How well do first-principles methods describe Cs2TeO3 (P321)?

### Lattice constant c
| source | value | notes |
|---|---|---|
| DFT (r2SCAN) | 7.989 Å | calculated |
| DFT-PBEsol | 7.869 Å | calculated |
| measured | 7.972 Å | - |

### Lattice constant a
| source | value | notes |
|---|---|---|
| DFT-PBEsol | 6.756 Å | calculated |
| DFT (r2SCAN) | 6.797 Å | calculated |
| measured | 6.79 Å | - |